[r²SCAN] Pd-In-Ga compound PdInGa2 [Cmcm, no. 63]: Pd 4d partial density of states at the Fermi level per eV per Pd atom = 0.13, In 5s partial density of states at the Fermi level per eV per In atom = 0.080, In 5p partial density of states at the Fermi level per eV per In atom = 0.14, Ga 4s partial density of states at the Fermi level per eV per Ga atom = 0.061, Ga 4p partial density of states at the Fermi level per eV per Ga atom = 0.25
[r²SCAN] CaNi2Al2 [P4/nmm] (remark: metallic, and in good metals electrons carry most of the heat): B/G ratio = 3.58, longitudinal speed of sound = 5.49 km s⁻¹, transverse elastic wave velocity vt = 2.47 km s⁻¹, mean acoustic wave velocity = 2.79 km s⁻¹, θ_Debye = 325 K, amorphous limit of the lattice thermal conductivity = 0.89 W/m·K
[r²SCAN+rVV10] Cs2InP [Amm2]: occupation n_5p per Cs atom = 5.9, barycentre of the filled part of the Cs 5p band referenced to the valence band edge Ev = -10.03 eV, occupation n_5s per In atom = 1.5, barycentre of the filled part of the In 5s band referenced to the valence band edge Ev = -4.58 eV, occupation n_5p per In atom = 1.9, occupation n_3p per P atom = 4.2
[r²SCAN] W-Co-Ni compound WCo2Ni [P4/mmm, no. 123]: interband ε2 at 0.5 eV = 62, interband ε2 at 0.75 eV = 47, interband ε2 at 1 eV = 40, interband ε2 at 1.25 eV = 48, interband ε2 at 1.5 eV = 53, interband ε2 at 2 eV = 46
[r²SCAN] LaNi2SbAs [P4/nmm, no. 129]: calculated density = 8.04 g/cm3
[r²SCAN] Ti-V-Mo-Mn compound TiVMoMn [P4mm, no. 99]: occupation n_3d per Mn atom = 5.7, Mn 3d-band center vs. EF (occupied states) = -2.35 eV
[r²SCAN] Ti6CTe [R-3m]: average interband contribution to Im(ε) in the 800–2500 nm range = 33
[r²SCAN] La-Cu-Sn compound La3Cu2Sn3 [Cmcm, no. 63]: average Bader volume of La = 25.5 Å³, average Bader volume of Cu = 19.1 Å³, average Bader volume of Sn = 31.1 Å³